MgO (space group Fm-3m) (-0.8% uniaxial strain along [001]) was studied in PBE+D3, where its mean electron mass equals 0.35 electron masses.
Within r²SCAN, Ba$_{2}$ClN (space group R$\bar{3}$m) is found to have a mean electron mass of 0.57 electron masses.
Within PW91, rock-salt SrS (space group Fm-3m) is found to have a mean electron mass of 0.41 electron masses.
Within GGA-PBEsol, wurtzite OZn (+1.6% biaxial strain in the (0001) plane) is found to have a mean electron mass of 0.13 electron masses. In experiments on unstrained OZn (hexagonal, P63mc), the electron mass is 0.27 m_e (300 K).
Within DFT-LDA, GeMg$_{2}$O$_{4}$ (space group Fd$\bar{3}$m) (+2.25% biaxial strain in the (001) plane) is found to have a mean electron mass of 0.32 electron masses.
GaInN2 (space group R-3m) was studied in WC, where its mean electron mass equals 0.30 electron masses.
Within r²SCAN, AlInN$_{2}$ (space group R3m) (-1.6% biaxial strain in the (0001) plane) is found to have a mean electron mass of 0.17 electron masses.
B1 FRb (at 3 GPa) was studied in rSCAN, where its mean electron mass equals 0.46 electron masses.
CaF$_{2}$ (space group Fm$\bar{3}$m) (-1% biaxial strain in the (001) plane) was studied in GGA-PBE, where its mean electron mass equals 0.55 electron masses.
Within GGA-PBEsol, cubic Rb$_{2}$Se is found to have a mean electron mass of 0.31 electron masses.
antifluorite Rb$_{2}$Te (space group Fm$\bar{3}$m) was studied in GGA-PBEsol, where its mean electron mass equals 0.29 electron masses.
cubic BAs (space group F-43m) (at 2.5 GPa) was studied in GFN1-xTB (tight binding), where its mean electron mass equals 0.35 electron masses.